First-principles data

1. am-InGaZnO<sub>4</sub>, Ga atom (with a share of the trapped electrons; neighbours O at 1.88, 1.91 and 1.93 Å; nearest metal Ga at 2.70 Å; 3.1 Å from the defect) at interstitial H (charge -1; as a hydroxyl; nearest metals Zn at 2.6 Å, Zn at 2.7 Å, In at 2.7 Å, Ga at 3.1 Å and Ga at 3.3 Å): r²SCAN (remark: not checked against measurements; a learned potential made the glass; metals trap two of the electrons, and in HSE06 such forms are almost never as stable as charge +1; includes a lasting rearrangement of the glass; without the cell's charged background, about 0.2 eV higher per unit of positive charge; with the core hole its sign may differ) initial-state ΔBE(Ga 1s) vs. the Ga mean in the defect-free film -0.14 eV, initial-state Ga 1s core-level binding energy shift relative to the same atom in the defect-free structure -0.15 eV
2. In-Ga-Zn oxide (amorphous, 1:3:2 metal atomic ratio), Ga atom (bonded to 4 O; to 5 O without the defect; 3.79 Å from the defect) at an O vacancy holding one H (charge +1; as H on metal; the missing O was bonded to 2 Ga and 1 Zn; nearest metals Ga at 2.0 Å, Ga at 2.0 Å, Zn at 2.9 Å, Ga at 3.2 Å and Ga at 3.3 Å): r²SCAN (remark: not checked against measurements; a learned potential made the glass; without the cell's charged background, about 0.2 eV higher per unit of positive charge; with the core hole its sign may differ) initial-state ΔBE(Ga 1s) vs. the Ga mean in the defect-free film -0.07 eV, initial-state Ga 1s core-level binding energy shift relative to the same atom in the defect-free structure 0.12 eV
3. amorphous In-Ga mixed oxide with a molar In-to-Ga ratio of 1:1, Ga atom (bonded to 4 O; 3.73 Å from the defect) at an O vacancy (charge +2; the missing O was bonded to 4 In; nearest metals In at 2.1 Å, In at 2.2 Å, In at 2.5 Å, In at 2.7 Å and Ga at 3.7 Å): r²SCAN (remark: not checked against measurements; a learned potential made the glass; without the cell's charged background, about 0.2 eV higher per unit of positive charge; with the core hole its sign may differ) initial-state ΔBE(Ga 1s) vs. the Ga mean in the defect-free film -0.20 eV, initial-state Ga 1s core-level binding energy shift relative to the same atom in the defect-free structure -0.05 eV
4. amorphous Ga-Zn oxide (Ga:Zn = 5:1), Ga atom (bonded to 4 O; 2.34 Å from the defect) at interstitial H (charge +1; as a hydroxyl; nearest metals Ga at 2.3 Å, Ga at 2.4 Å, Zn at 2.4 Å, Ga at 2.7 Å and Ga at 2.8 Å): r²SCAN (remark: not checked against measurements; a learned potential made the glass; without the cell's charged background, about 0.2 eV higher per unit of positive charge; with the core hole its sign may differ) initial-state ΔBE(Ga 1s) vs. the Ga mean in the defect-free film -0.40 eV, initial-state Ga 1s core-level binding energy shift relative to the same atom in the defect-free structure 0.21 eV
5. In-Ga-Zn oxide (amorphous, 2:2:1 metal atomic ratio), Ga atom (bonded to 4 O; 2.96 Å from the defect) at interstitial H (charge +1; as a hydroxyl; nearest metals In at 2.3 Å, In at 2.6 Å, In at 2.7 Å, In at 2.7 Å and Ga at 3.0 Å): r²SCAN (remark: not checked against measurements; a learned potential made the glass; includes a lasting rearrangement of the glass; without the cell's charged background, about 0.2 eV higher per unit of positive charge; with the core hole its sign may differ) initial-state ΔBE(Ga 1s) vs. the Ga mean in the defect-free film 0.32 eV, initial-state Ga 1s core-level binding energy shift relative to the same atom in the defect-free structure 0.01 eV
6. am-Ga<sub>2</sub>O<sub>3</sub>, Ga atom (bonded to 5 O; 3.92 Å from the defect) at an O vacancy (charge 0; the missing O was bonded to 4 Ga; nearest metals Ga at 1.5 Å, Ga at 1.8 Å, Ga at 2.3 Å, Ga at 2.3 Å and Ga at 3.4 Å): r²SCAN (remark: not checked against measurements; a learned potential made the glass; with the core hole its sign may differ) initial-state ΔBE(Ga 1s) vs. the Ga mean in the defect-free film -0.27 eV, initial-state Ga 1s core-level binding energy shift relative to the same atom in the defect-free structure -0.06 eV
7. amorphous In-Ga mixed oxide with a molar In-to-Ga ratio of 3:1, Ga atom (bonded to 4 O; to 5 O without the defect; 3.23 Å from the defect) at an O vacancy (charge +2; the missing O was bonded to 4 In; nearest metals In at 2.0 Å, In at 2.2 Å, In at 2.3 Å, In at 3.0 Å and Ga at 3.2 Å): r²SCAN (remark: not checked against measurements; a learned potential made the glass; without the cell's charged background, about 0.2 eV higher per unit of positive charge; with the core hole its sign may differ) initial-state ΔBE(Ga 1s) vs. the Ga mean in the defect-free film 0.21 eV, initial-state Ga 1s core-level binding energy shift relative to the same atom in the defect-free structure -0.01 eV
8. In-Ga-Zn oxide (amorphous, 4:2:3 metal atomic ratio), Ga atom (bonded to 5 O; 3.81 Å from the defect) at an O vacancy holding two H (charge 0; as two H on metals; the missing O was bonded to 4 In; nearest metals In at 2.1 Å, In at 2.2 Å, In at 2.6 Å, In at 2.6 Å and In at 3.3 Å): r²SCAN (remark: not checked against measurements; a learned potential made the glass; with the core hole its sign may differ) initial-state ΔBE(Ga 1s) vs. the Ga mean in the defect-free film -0.14 eV, initial-state Ga 1s core-level binding energy shift relative to the same atom in the defect-free structure 0.01 eV
9. In-Ga-Zn oxide (amorphous, 1:4:1 metal atomic ratio), Ga atom (bonded to 4 O; 3.38 Å from the defect) at interstitial H (charge -1; as H on metal; nearest metals Ga at 1.6 Å, Zn at 2.5 Å, Ga at 2.7 Å, In at 2.9 Å and In at 3.3 Å): r²SCAN (remark: not checked against measurements; a learned potential made the glass; usually not the lowest form at this charge; without the cell's charged background, about 0.2 eV higher per unit of positive charge; with the core hole its sign may differ) initial-state ΔBE(Ga 1s) vs. the Ga mean in the defect-free film 0.10 eV, initial-state Ga 1s core-level binding energy shift relative to the same atom in the defect-free structure 0.10 eV
10. amorphous In-Ga-Zn oxide (In:Ga:Zn = 2:1:1), Ga atom (with a share of the trapped electrons; neighbours O at 1.87, 1.90 and 1.98 Å; nearest metal In at 2.75 Å; 1.54 Å from the defect) at an O vacancy (charge 0; the missing O was bonded to 1 In, 1 Ga and 1 Zn; nearest metals Ga at 1.5 Å, In at 1.7 Å, Zn at 2.0 Å, Ga at 3.1 Å and Zn at 3.5 Å): r²SCAN (remark: not checked against measurements; a learned potential made the glass; with the core hole its sign may differ) initial-state ΔBE(Ga 1s) vs. the Ga mean in the defect-free film 0.60 eV, initial-state Ga 1s core-level binding energy shift relative to the same atom in the defect-free structure 0.41 eV
11. In-Ga-Zn oxide (amorphous, 1:1:4 metal atomic ratio), Ga atom (neighbours O at 1.80, 1.85, 1.85 and 1.85 Å; nearest metal Zn at 2.90 Å), defect-free, quenched sample 1: r²SCAN (remark: not checked against measurements; a learned potential made the glass) initial-state ΔBE(Ga 1s) vs. the Ga mean in the defect-free film -0.11 eV
12. amorphous Ga-Zn oxide (Ga:Zn = 1:2), Ga atom (bonded to 4 O; 3.45 Å from the defect) at interstitial H (charge -1; as H on metal; nearest metals Ga at 1.6 Å, Zn at 1.8 Å, Zn at 2.8 Å, Ga at 2.9 Å and Ga at 2.9 Å): r²SCAN (remark: not checked against measurements; a learned potential made the glass; usually not the lowest form at this charge; without the cell's charged background, about 0.2 eV higher per unit of positive charge; with the core hole its sign may differ) initial-state ΔBE(Ga 1s) vs. the Ga mean in the defect-free film -0.23 eV, initial-state Ga 1s core-level binding energy shift relative to the same atom in the defect-free structure -0.15 eV